Computed values

initially unpassivated platinum (111) surface with hydrogen adsorbed to an areal density of 22.5 atoms/nm² (cell area 0.80 nm²) was studied in r2SCAN+rVV10 (remark: a rebuilt layer, which a real surface needn't reach; r2SCAN+rVV10's magnetism here may be an artefact; this method missed its lab check on level shifts), where its work function equals 4.92 eV and its change in work function from the unmodified surface equals -0.87 eV.
atomic C adlayer on Mo(111) (A = 1.2 nm²) was studied in rev-vdW-DF2 (remark: lies above a mixture of thinner and denser layers in rev-vdW-DF2), where its work function (3.3 per nm²) equals 4.41 eV and its mean Bader charge per adsorbate (3.3 per nm²) equals -1.22 e.
Within rev-vdW-DF2, a methylcyclopentadienyl (MeCp) adlayer on the (211) face of iridium (A = 1.09 nm²) is found to have a work function (0.9 per nm²) of 4.61 eV, a mean Bader charge per adsorbate (0.9 per nm²) of -0.10 e, a work function (1.8 per nm²) of 4.04 eV, a mean Bader charge per adsorbate (1.8 per nm²) of -0.19 e, a work function (2.7 per nm²) of 3.64 eV and a mean Bader charge per adsorbate (2.7 per nm²) of -0.20 e.
Within rev-vdW-DF2, an adlayer of CH3C on Si-terminated ZrSi2(021) (axes c < a < b) (0.92 nm² cell) is found to have a work function (1.1 per nm²) of 4.56 eV, a mean Bader charge per adsorbate (1.1 per nm²) of -1.70 e, a work function (2.2 per nm²) of 4.28 eV, a mean Bader charge per adsorbate (2.2 per nm²) of -1.70 e, a work function (3.3 per nm²) of 4.01 eV and a mean Bader charge per adsorbate (3.3 per nm²) of -1.70 e.
Within rev-vdW-DF2, atomic H overlayer on the Co-Si co-terminated (110) face of CoSi2 (A = 1.21 nm²) (remark: lies above a mixture of thinner and denser layers in rev-vdW-DF2) is found to have a work function (2.5 per nm²) of 5.04 eV and a mean Bader charge per adsorbate (2.5 per nm²) of -0.49 e.
SiH3 adlayer on Si-terminated TaSi2(10-12) (A = 1.53 nm²) was studied in rev-vdW-DF2, where its work function (0.7 per nm²) equals 4.85 eV, its mean Bader charge per adsorbate (0.7 per nm²) equals -0.47 e, its work function (2.6 per nm²) equals 4.43 eV, its mean Bader charge per adsorbate (2.6 per nm²) equals -0.28 e, its work function (3.9 per nm²) equals 4.22 eV and its mean Bader charge per adsorbate (3.9 per nm²) equals -0.28 e.
A free-standing (100) nanofilm (thickness 0.5 nm) of NbP (I4_1md) (3-layer slab) was studied in PBEsol on rescaled r2SCAN geometries (remark: this method missed its lab check on elements' work functions), where its work function equals 4.58 eV.
Within PBEsol on rescaled r2SCAN geometries, a free-standing (010) nanofilm (thickness 0.41 nm) of TiSi2 (Fddd) (a < b < c, 6 atomic layers thick, both surfaces Si-terminated, cut 0.72 Å above the next Ti plane) (remark: this method missed its lab check on elements' work functions; partly reconstructed from the ideal cut) is found to have a work function of 4.46 eV.
Within r2SCAN+rVV10, initially bare Ru(0001), after adsorbing 1.3 Br per nm² (0.76 nm² cell) (remark: this method missed its lab check on level shifts) is found to have a work function of 4.91 eV and a change in work function from the unmodified surface of -0.17 eV.
Within r2SCAN+rVV10, pseudomorphic Co on graphene (coverage of 1 monolayer) is found to have a work function of 4.68 eV, a shortest distance from the first layer to substrate C of 3.40 Å, a Bader charge per atom of the first layer of 0.01 e, a magnitude of the top layer's Hirshfeld spin moment per atom of 1.94 μB and a top layer's d-band centre relative to the Fermi level of -1.55 eV.
CHC(ads) on tetragonal WSi2(112), Si termination (A = 1.24 nm²) was studied in rev-vdW-DF2 (remark: the surface itself rearranges), where its work function (11.3 per nm²) equals 3.57 eV, its mean Bader charge per adsorbate (11.3 per nm²) equals -1.83 e, its work function (12.9 per nm²) equals 3.55 eV and its mean Bader charge per adsorbate (12.9 per nm²) equals -1.80 e.
Within rev-vdW-DF2, a PF3 adlayer on the Si-terminated IrSi(011) surface (axes b < a < c) (A = 1.57 nm²) (remark: the surface itself rearranges; at best metastable in rev-vdW-DF2; a forced packing, past saturation; lies above a mixture of thinner and denser layers in rev-vdW-DF2) is found to have a work function (5.7 per nm²) of 5.44 eV and a mean Bader charge per adsorbate (5.7 per nm²) of 0.04 e.
Within rev-vdW-DF2//r2SCAN+rVV10, initially bare Cu(111), after adsorbing 18.2 N per nm² (0.66 nm² cell) (remark: a rebuilt layer, which a real surface needn't reach; r2SCAN+rVV10 missed its lab check on level shifts) is found to have a work function of 5.02 eV and a change in work function from the unmodified surface of -0.04 eV.
the Mo/Si-terminated tetragonal MoSi2(110) surface with an adsorbed SiH3 layer (A = 1.25 nm²) was studied in rev-vdW-DF2, where its work function (4.0 per nm²) equals 4.57 eV, its mean Bader charge per adsorbate (4.0 per nm²) equals -0.17 e, its work function (4.8 per nm²) equals 4.45 eV, its mean Bader charge per adsorbate (4.8 per nm²) equals -0.17 e, its work function (5.6 per nm²) equals 4.34 eV and its mean Bader charge per adsorbate (5.6 per nm²) equals -0.17 e.
Within rev-vdW-DF2, the I* adlayer on NiSi(010) (Ni/Si termination, b < a < c) (A = 1.16 nm²) is found to have a work function (6.1 per nm²) of 4.90 eV, a mean Bader charge per adsorbate (6.1 per nm²) of -0.29 e, a work function (6.9 per nm²) of 4.93 eV, a mean Bader charge per adsorbate (6.9 per nm²) of -0.27 e, a work function (7.8 per nm²) of 4.92 eV and a mean Bader charge per adsorbate (7.8 per nm²) of -0.29 e.
Within rev-vdW-DF2, PF3 adlayer on Si-terminated Mo3Si(110) (A = 1.35 nm²) is found to have a work function (5.2 per nm²) of 5.40 eV, a mean Bader charge per adsorbate (5.2 per nm²) of -0.16 e, a work function (5.9 per nm²) of 5.40 eV and a mean Bader charge per adsorbate (5.9 per nm²) of -0.15 e.
Within PBEsol on rescaled r2SCAN geometries, a free-standing (110) nanofilm (thickness 1.21 nm) of NiAl (Pm-3m) (6-atomic-layer slab, ordered Cl adsorption on the top side at a coverage of 8.6 × 10¹⁴ atoms/cm²) (remark: this method missed its lab check on elements' work functions) is found to have a work function (mean of the top and bottom faces) of 4.72 eV.
C2H4-covered Rh(111) (A = 1.01 nm²) was studied in rev-vdW-DF2, where its work function (4.0 per nm²) equals 4.09 eV, its mean Bader charge per adsorbate (4.0 per nm²) equals -0.11 e, its work function (5.0 per nm²) equals 4.17 eV, its mean Bader charge per adsorbate (5.0 per nm²) equals -0.15 e, its work function (6.0 per nm²) equals 4.19 eV and its mean Bader charge per adsorbate (6.0 per nm²) equals -0.18 e.
Within r2SCAN+rVV10, pseudomorphic Ni on graphene (3 ML coverage) is found to have a work function of 4.90 eV, a shortest distance from the first layer to substrate C of 3.15 Å, a Bader charge per atom of the first layer of -0.03 e, a magnitude of the top layer's Hirshfeld spin moment per atom of 0.78 μB and a top layer's d-band centre relative to the Fermi level of -1.89 eV.
C2H5(ads) on IrAl(110), mixed Al–Ir termination (A = 1.02 nm²) was studied in rev-vdW-DF2, where its work function (3.9 per nm²) equals 4.53 eV, its mean Bader charge per adsorbate (3.9 per nm²) equals -0.20 e, its work function (4.9 per nm²) equals 4.39 eV, its mean Bader charge per adsorbate (4.9 per nm²) equals -0.20 e, its work function (5.9 per nm²) equals 4.36 eV and its mean Bader charge per adsorbate (5.9 per nm²) equals -0.20 e.
A free-standing (11-20) nanofilm (thickness 0.32 nm) of Pd2Si (P-62m) (5 atomic layers thick, different top and bottom surfaces, top Pd-terminated and truncated 0.44 Å above the next Pd layer down) was studied in PBEsol on rescaled r2SCAN geometries (remark: this method missed its lab check on elements' work functions), where its work function (mean of the top and bottom faces) equals 4.79 eV.
Within rev-vdW-DF2, an adlayer of atomic Al on Al-terminated θ-CuAl2(001) (A = 1.46 nm²) is found to have a work function (14.4 per nm²) of 4.34 eV, a mean Bader charge per adsorbate (14.4 per nm²) of 0.10 e, a work function (15.1 per nm²) of 4.32 eV, a mean Bader charge per adsorbate (15.1 per nm²) of 0.09 e, a work function (15.7 per nm²) of 4.33 eV and a mean Bader charge per adsorbate (15.7 per nm²) of 0.08 e.
Within DFT-r2SCAN, a free-standing (110) nanofilm (thickness 3.06 nm) of Au (Fm-3m) (21-layer slab) (remark: this method missed its lab check on elements' work functions) is found to have a work function of 4.96 eV.
Within DFT-r2SCAN, a free-standing (110) nanofilm (thickness 1.47 nm) of RhAl (Pm-3m) (7-layer slab) (remark: this method missed its lab check on elements' work functions) is found to have a work function of 4.94 eV.